DFT results

* GdTaO$_{4}$ (P2/c), +2% biaxial strain in the (001) plane, other dimensions held: PET-OMat-S (machine-learned potential) E$_{strain}$ 8.898 meV per atom, average in-plane stress (σ$_{xx}$ + σ$_{yy}$)/2 (tensile > 0) 5.174 GPa
* GaAl$_{3}$As$_{3}$P (Pmm2): M11 calculated smallest direct gap 6.275 eV
* HfCu$_{2}$ (P6/mmm): N12 near-Fermi-level density of states (DOS, window half-width ≈ 0.2 eV) 0.466 states/eV per atom, average band velocity magnitude at E$_{F}$ 4.560 10⁵ m/s
* ZrTiAg (I4mm): PET-OMat-S (machine-learned potential) elastic constant C$_{44}$ 57.34 GPa, Poisson's ratio (Hill) 0.327, speed of sound (longitudinal, polycrystalline) 4.638 km/s, polycrystalline shear wave velocity 2.350 km/s, elastic-constant Debye temperature T$_{D}$ 291.8 K
* ReSi (P2$_{1}$3): MS1 ΔE$_{f}$ -0.2 eV per atom; vs observed: formation enthalpy = -52.7 kJ/mol (298 K)
* MnFe$_{5}$ (P2/m): DFT-HSE06 (remark: doubtful) average volume per atom 13 A^3/atom
* LuScS$_{2}$BrCl (Pmm2): HSE06+D3 calculated energy band gap 3.3 eV
* NbTaC (P2$_{1}$/m): DFT-PBEsol room-temperature resistivity 21 μΩ-cm
* Cs$_{2}$CaCd$_{2}$Te$_{4}$ (C2/m): DFT-r2SCAN average volume per atom 39 A^3/atom
* Pt$_{5}$NiSi$_{3}$ (Amm2): DFT-PBEsol elastic-constant Debye temperature T$_{D}$ 276.8 K
* GaAl$_{4}$As$_{4}$Sb (I$\bar{4}$m2): mBJ average electron effective mass 0.20 m_e
* CdSbI (P2$_{1}$/m): rVV10 (remark: doubtful: differences from other cells or methods may come from unequal k-meshes, smearings or other settings) minimum optical phonon frequency ω$_{min}$ at the Γ point (imaginary modes negative) 10.41 cm^-1
* Sc4PdHg (P4/mmm): DFT-r2SCAN near-Fermi-level density of states (DOS, window half-width ≈ 0.2 eV) 1.343 states/eV per atom
* Cs$_{2}$Sn$_{2}$Br$_{3}$Cl$_{2}$I (Amm2): DFT-HSE06 (remark: doubtful: the cell and its end members may not have kept one structure) Cs$_{2}$Sn$_{2}$Cl$_{5}$I–Cs$_{2}$Sn$_{2}$Br$_{5}$I mixing energy (Amm2 endmembers as reference) 4.662 meV per atom
* CsBaSb (P4/nmm): TASK (remark: doubtful) direction-averaged hole mass m$_{h}$ (harmonic mean) 1.310 m_e
* ZrSn$_{3}$S$_{6}$Se$_{2}$ (C2/m): GW (G0W0 from r2SCAN) calculated energy band gap 1.2 eV